First-principles data

| Formula | Symmetry | System | Theory | Electron affinity [eV] |
|---|---|---|---|---|
| (11-20) ordered Sn0.25Ge0.75 surface | R3m, #160 | 8.3 Å film, hydrogen-capped | r²SCAN | 3.56 |